* grain-boundary diffusion of N along the (20-21)[1-210] symmetric tilt boundary of hcp Ru: DFT-PBEsol (remark: the same calculation in r2SCAN missed its lab check) energy of the segregated solute minus that at its most stable site in bulk Ru -1.32 eV